Calculated properties

r2SCAN+rVV10 run on orthorhombic GaAlTe5 (Cmc2_1) finished: density = 5.335 g/cm³, mean distance to the nearest neighbour = 2.669 Å, lattice constant a = 4.172 Å, lattice constant b = 16.07 Å, lattice constant c = 13.64 Å, mean distance from Ga to its 4 nearest neighbours = 2.660 Å
HSE06 hybrid DFT run on hexagonal SnPt2Y (P6_3/mmc), (10-10) slab, 7.8 Å thick layer finished: density of states within about 0.2 eV of the Fermi level = 0.548 states/eV per atom